{"compound": "Ru2GeAl", "space_group": "P4/mmm", "method": "optB86b-vdW", "volume [Å³ per atom]": 13.5}
{"compound": "CuMoNbZr", "space_group": "F-43m", "method": "HSE06", "density of states within about 0.2 eV of the Fermi level [states/eV per atom]": 0.737, "mean Fermi velocity [10⁵ m/s]": 4.406, "shear modulus (Hill average) [GPa]": 42.89, "Young's modulus (Hill average) [GPa]": 118.6, "elastic constant C11 [GPa]": 223.8, "elastic constant C12 [GPa]": 141.6}
{"compound": "B11 CuTi", "method": "SCAN", "density of states within about 0.2 eV of the Fermi level [states/eV per atom]": 0.580, "mean Fermi velocity [10⁵ m/s]": 3.903}
{"compound": "TiLi2", "space_group": "P6/mmm", "method": "HSE06", "remark": "without LO-TO splitting", "highest zone-center phonon frequency [cm⁻¹]": 382}